Calculated properties

formula  symmetry  method  result
Zr₆NiZn₂  P-62m  r2SCAN  μ_Ni 0.05 Bohr magnetons
CsNiPu2S4  Cmcm  r2SCAN  volume 25 Å3/atom
Tl3Sr2PaS6  C2/m  r2SCAN+rVV10  hole effective mass at 8 degrees from the direction perpendicular to the ab plane 0.41 m_e; hole effective mass at 8° from the a axis 1.0 m_e; hole effective mass along the b axis 1.1 m_e
MgTiB₄  P6/mmm  r2SCAN  Ti 3d contribution to N(E_F) in states per eV per Ti atom 0.41; B 2p contribution to N(E_F) in states per eV per B atom 0.073
Nb₄ZnGa  P4/mcc  r2SCAN  G 106 GPa; Young's modulus 265 GPa; Poisson coefficient 0.25; volumetric mass density 8.31 g cm⁻³; bulk modulus (K) 175 GPa; elastic anisotropy index Aᵁ 0.21
CaIrPtGe2  P4/nmm  r2SCAN  reflectance at a wavelength of 450 nm 49 %; reflectance at a wavelength of 550 nm 53 %; reflectance at a wavelength of 633 nm 57 %; reflectance at a wavelength of 650 nm 58 %
Cs₄BiSbCl₁₂  I4₁/amd  r2SCAN+rVV10 shifted to the HSE06 gap  calculated optical absorption onset relative to E_g 0.07 eV; photon energy at which the direct absorption coefficient reaches 10 μm⁻¹ 1.62 eV; α at 589 nm (direct transitions only) 0.028 per μm; ideal solar cell efficiency η (thickness L = 0.5 μm, direct absorption) 21.3 %
MgHfTa  Cmme  r2SCAN  interband part of Im ε(ω) at a photon energy of 0.5 eV 104; interband part of Im ε(ω) at a photon energy of 0.75 eV 64; interband part of Im ε(ω) at a photon energy of 1 eV 46; interband part of Im ε(ω) at a photon energy of 1.25 eV 31; interband part of Im ε(ω) at a photon energy of 1.5 eV 22; interband part of Im ε(ω) at a photon energy of 2 eV 21
Ca₂Pd₃Al₅  Ibam  r2SCAN  interband part of Im ε(ω) at a photon energy of 3 eV 8.5; interband part of Im ε(ω) at a photon energy of 5 eV 6.3
Rb₅GaCl₆  C2/m  r2SCAN+rVV10  V_zz at the Ga nucleus -0.10 ×10²¹ V/m²; electric field gradient asymmetry η at the gallium nucleus 0.33; Ga NQCC (absolute value) 0.414 MHz; highest Ga NQR frequency 0.211 MHz
Sr₂FeTcO₆  I4/m  r2SCAN+U  volume 12 Å3/atom
MnPd₄Bi  C2/m  r2SCAN  logarithmic derivative of the magnetic moment with respect to volume 0.29; bulk modulus (K) 135 GPa
ZrCoIn₅  P4/mmm  r2SCAN  mean ε2 over 800–2500 nm (interband only, no Drude term) 26
CmSbO4  P21/c  HSE06  calculated energy band gap 3.2 eV
C₁₃H₁₅NO₄  P-1  r2SCAN+rVV10  C 2p orbital occupancy per atom 2.7; C 2p-band center vs. VBM (occupied states) -5.34 eV; H 1s orbital occupancy per atom 0.7; H 1s-band center vs. VBM (occupied states) -5.51 eV; O 2p orbital occupancy per atom 4.3; O 2p-band center vs. VBM (occupied states) -4.62 eV
Cr₂Fe  P-1  r2SCAN  maximum sphere-projected spin moment 2.91 Bohr magnetons